Simulation summary

When Ca2YAl9 (R-3m) is calculated with r2SCAN, the absorption of a small sphere in water (400 to 700 nm) is 11 μm²/μm³ and the absorption of a small sphere in water (700 to 1350 nm) is 3.2 μm²/μm³.
When La2Rh2Sb (P4/mbm, #127) is calculated with r2SCAN, the absorption of a small sphere in water (400 to 700 nm) is 14 μm²/μm³ and the absorption of a small sphere in water (700 to 1350 nm) is 5.5 μm²/μm³.
We ran r2SCAN on W3Mo (P4/mmm) and found that its absorption of a small sphere in water (400 to 700 nm) is 10 μm²/μm³ and its absorption of a small sphere in water (700 to 1350 nm) is 5.2 μm²/μm³.
We ran r2SCAN on TiW2 (Fmmm, #69) and found that its absorption of a small sphere in water (400 to 700 nm) is 12 μm²/μm³ and its absorption of a small sphere in water (700 to 1350 nm) is 5.0 μm²/μm³.
When Ca2Cu3Al2 (C2/m, #12) is calculated with r2SCAN, the absorption of a small sphere in water (400 to 700 nm) is 28 μm²/μm³ and the absorption of a small sphere in water (700 to 1350 nm) is 5.3 μm²/μm³.
We ran r2SCAN on LaRh4Bi (F-43m) and found that its absorption of a small sphere in water (400 to 700 nm) is 15 μm²/μm³ and its absorption of a small sphere in water (700 to 1350 nm) is 2.9 μm²/μm³.
When La2Cu2Zn3 (C2/m, #12) is calculated with r2SCAN, the absorption of a small sphere in water (400 to 700 nm) is 19 μm²/μm³ and the absorption of a small sphere in water (700 to 1350 nm) is 3.9 μm²/μm³.
When MgZr3As4 (Cmmm, #65) is calculated with r2SCAN, the absorption of a small sphere in water (400 to 700 nm) is 15 μm²/μm³ and the absorption of a small sphere in water (700 to 1350 nm) is 8.9 μm²/μm³.
We ran r2SCAN on Zr3Pt3Zn2Al (Amm2, #38) and found that its absorption of a small sphere in water (400 to 700 nm) is 14 μm²/μm³ and its absorption of a small sphere in water (700 to 1350 nm) is 5.3 μm²/μm³.
When In4Ge (C2/m) is calculated with r2SCAN, the absorption of a small sphere in water (400 to 700 nm) is 5.2 μm²/μm³ and the absorption of a small sphere in water (700 to 1350 nm) is 1.6 μm²/μm³.
When La2AgIn8 (P4/mmm, #123) is calculated with r2SCAN, the absorption of a small sphere in water (400 to 700 nm) is 16 μm²/μm³ and the absorption of a small sphere in water (700 to 1350 nm) is 3.4 μm²/μm³.
When La2Au4SnGe3 (P-4m2, #115) is calculated with r2SCAN, the absorption of a small sphere in water (400 to 700 nm) is 15 μm²/μm³ and the absorption of a small sphere in water (700 to 1350 nm) is 5.6 μm²/μm³.